{"compound": "WPt6In", "space_group": "P4/mmm", "system": "neutral Pt vacancy (next to 4 In and 8 Pt), 32-atom cell, from the pure elements", "method": "r2SCAN", "formation enthalpy [eV]": 0.71}
{"compound": "CaAu4Al8Si", "space_group": "P4mm", "system": "neutral Au-on-Al antisite (site 1 of 4), 28-atom cell, from the pure elements", "method": "r2SCAN+rVV10", "formation enthalpy [eV]": -0.05}
{"compound": "AlScZr₂", "space_group": "P4/mmm", "system": "Nᵢ⁰, 32-atom cell, chemical potentials of the pure elements", "method": "PET-OMat-S (machine-learned potential)", "formation enthalpy [eV]": -3.38}
{"compound": "GaPt₄Sr₂Zn₃", "space_group": "P-4m2", "system": "Vac_Pt⁰ (site 1 of 3), 30-atom cell, chemical potentials of the pure elements", "method": "r2SCAN+SOC", "remark": "doubtful: it includes the strain energy of another functional's geometry", "formation enthalpy [eV]": 1.51}
{"compound": "ordered InSe₀.₈₇₅S₀.₁₂₅", "space_group": "P3m1", "system": "Vac_In⁰ (site 2 of 8), 48-atom cell, chemical potentials of the pure elements", "method": "rVV10", "formation enthalpy [eV]": 2.32}
{"compound": "ordered Mg₀.₅Cd₀.₂₅Zn₀.₂₅O", "space_group": "P4/mmm", "system": "Vac_Mg⁰ (site 2 of 2), 32-atom cell, chemical potentials of the pure elements", "method": "LDA", "remark": "doubtful: it includes the strain energy of another functional's geometry", "formation enthalpy [eV]": 7.06}
{"compound": "Al₆Co₂Ni₃Rh", "space_group": "P4/mmm", "system": "Vac_Ni⁰ (site 1 of 2), 48-atom cell, chemical potentials of the pure elements", "method": "r2SCAN", "formation enthalpy [eV]": 1.28}
{"compound": "SbSc₅Sn₂", "space_group": "I4/mcm", "system": "Hᵢ⁰, 32-atom cell, chemical potentials of the pure elements", "method": "r2SCAN+SOC", "remark": "doubtful: it includes the strain energy of another functional's geometry", "formation enthalpy [eV]": -1.08}
{"compound": "AgI₅Na₄", "space_group": "R-3m", "system": "Vac_I⁰ (site 1 of 3), 30-atom cell, chemical potentials of the pure elements", "method": "HSE06", "remark": "doubtful: it includes the strain energy of another functional's geometry", "formation enthalpy [eV]": 3.71}
{"compound": "Cr₃InTe₈V", "space_group": "R3m", "system": "Cr_Te⁰ (next to 3 Cr and 1 In), 26-atom cell, chemical potentials of the pure elements", "method": "PET-OMat-S (machine-learned potential)", "formation enthalpy [eV]": 3.04}
{"compound": "CoCuNiS₄", "space_group": "Imma", "system": "Cu_Ni⁰, 28-atom cell, chemical potentials of the pure elements", "method": "LDA", "remark": "doubtful: it includes the strain energy of another functional's geometry", "formation enthalpy [eV]": 1.12}
{"compound": "FeO₅PZn", "space_group": "P-1", "system": "Vac_Fe⁰ (site 1 of 2), 32-atom cell, chemical potentials of the pure elements", "method": "GAM", "remark": "doubtful: it includes the strain energy of another functional's geometry", "formation enthalpy [eV]": 4.47}
{"compound": "copper selenate", "space_group": "C2/c", "system": "Heᵢ⁰, 36-atom cell, chemical potentials of the pure elements", "method": "HSE06", "remark": "doubtful: it includes the strain energy of another functional's geometry", "formation enthalpy [eV]": 0.32}
{"compound": "B₂CaRh₂", "space_group": "Fddd", "system": "Vac_Ca⁰, 30-atom cell, chemical potentials of the pure elements", "method": "PBEsol", "formation enthalpy [eV]": 3.60}
{"compound": "Ca4RhPd3", "space_group": "P4/mmm", "system": "neutral Rh-on-Pd antisite (site 1 of 3), 32-atom cell, from the pure elements", "method": "SG4", "remark": "doubtful: it includes the strain energy of another functional's geometry", "formation enthalpy [eV]": 0.93}
{"compound": "HfAsO4F", "space_group": "C2/m", "system": "neutral F vacancy, 28-atom cell, from the pure elements", "method": "PBEsol", "formation enthalpy [eV]": 4.72}
{"compound": "Se₈Ta₃W", "space_group": "Cm", "system": "Vac_Se⁰ (site 8 of 8), 36-atom cell, chemical potentials of the pure elements", "method": "HSE06+D3(BJ)", "remark": "doubtful: it includes the strain energy of another functional's geometry", "formation enthalpy [eV]": 2.90}
{"compound": "SrW4O12", "space_group": "Im-3m", "system": "neutral H interstitial, 34-atom cell, from the pure elements", "method": "PBEsol", "remark": "doubtful: the cell's symmetry or starting geometry may have kept it from a lower structure", "formation enthalpy [eV]": 3.12}
{"compound": "Pd₁₃Pt₃", "space_group": "Amm2", "system": "Pt_Pd⁰ (site 7 of 7), Pt-rich limit, 32-atom supercell", "method": "r2SCAN", "formation enthalpy [eV]": -0.07}
{"compound": "LiNb3O8", "space_group": "P1", "system": "neutral O vacancy (site 4 of 8), 36-atom cell, from the pure elements", "method": "GAM", "remark": "doubtful: it includes the strain energy of another functional's geometry", "formation enthalpy [eV]": 4.15}
{"compound": "Hf2Pd9Bi", "space_group": "P4/mmm", "system": "neutral Pd vacancy (site 4 of 4), 24-atom cell, from the pure elements", "method": "r2SCAN", "formation enthalpy [eV]": 1.51}
{"compound": "Cu₂Mg", "space_group": "P6₃/mmc", "system": "Vac_Cu⁰ (site 1 of 2), Cu-rich limit, 36-atom supercell", "method": "r2SCAN-L", "remark": "doubtful: it includes the strain energy of another functional's geometry", "formation enthalpy [eV]": 0.84}
{"compound": "CRhV₂", "space_group": "P6₃/mmc", "system": "Va_Rh⁰, 32-atom cell, chemical potentials of the pure elements", "method": "HSE06", "remark": "doubtful: it includes the strain energy of another functional's geometry", "formation enthalpy [eV]": 3.02}
{"compound": "In5AlP6", "space_group": "C2", "system": "neutral P interstitial, 36-atom cell, from the pure elements", "method": "r2SCAN+D4", "formation enthalpy [eV]": 3.06}
{"compound": "Co₇Si₆Ti₄", "space_group": "Im-3m", "system": "Vac_Si⁰, 34-atom cell, chemical potentials of the pure elements", "method": "PET-OMat-S (machine-learned potential)", "formation enthalpy [eV]": 3.18}
{"compound": "PSSc₄Se₂", "space_group": "P2/m", "system": "Vac_Se⁰ (site 2 of 2), 32-atom cell, chemical potentials of the pure elements", "method": "PET-MAD-S 1.6 (machine-learned potential)", "formation enthalpy [eV]": 4.03}
{"compound": "AlNNbTi", "space_group": "P-6m2", "system": "Nb_Al⁰ (next to 6 Al and 6 Ti), 32-atom cell, chemical potentials of the pure elements", "method": "HSE06", "remark": "doubtful: it includes the strain energy of another functional's geometry", "formation enthalpy [eV]": 0.81}
{"compound": "Ca₃LaPt₈", "space_group": "P1", "system": "Vac_Pt⁰ (site 4 of 4), 36-atom cell, chemical potentials of the pure elements", "method": "PBEsol", "formation enthalpy [eV]": 2.38}
{"compound": "CrMnSb2O8", "space_group": "Cmmm", "system": "neutral Mn-on-Sb antisite, 24-atom cell, from the pure elements", "method": "r2SCAN", "remark": "not the ground state; doubtful", "formation enthalpy [eV]": -0.82}
{"compound": "AgCo₂Cu", "space_group": "I4/mmm", "system": "Vac_Ag⁰, 36-atom cell, chemical potentials of the pure elements", "method": "BEEF-vdW", "remark": "doubtful: it includes the strain energy of another functional's geometry", "formation enthalpy [eV]": 0.37}
{"compound": "Fe₂GeHf", "space_group": "Fm-3m", "system": "Vac_Fe⁰, 32-atom cell, chemical potentials of the pure elements", "method": "PBEsol", "remark": "doubtful", "formation enthalpy [eV]": 0.67}
{"compound": "Hg₃S₇Zn₄", "space_group": "I-4m2", "system": "Vac_Hg⁰ (site 1 of 2), 28-atom cell, chemical potentials of the pure elements", "method": "PBEsol", "remark": "doubtful", "formation enthalpy [eV]": 2.75}